First-principles data

Calculations on the P63mc phase of ZnO incorporating 1.2×10²¹ Ti atoms per cm³ in place of 2.78% of its Zn atoms (periodic impurity array (q = 0), undoped r2SCAN latt. params., site sym. 3m) with DFT (r2SCAN) (remark: not checked against measurements) yield a mean Ti nearest-neighbour bond length of 1.845 Å, a length of the shortest bond to titanium of 1.843 Å, a maximum nearest-neighbor (NN) distance d_max of Ti of 1.846 Å, a Ti off-centering distance of 0.01 Å and a mean undoped-host bond length at the substitution site of 1.973 Å.